DFT results

an O vacancy with added Cl near the interface of amorphous HfO2 on amorphous SiO2, 5.5 Å into the amorphous HfO2 from interface 1 / HSE06 hybrid DFT (remark: one site in one model; the glass itself may hold the carrier; this method missed its lab check) / thermodynamic transition level ε(+1/0) relative to the valence band maximum of amorphous HfO₂ 4.92 eV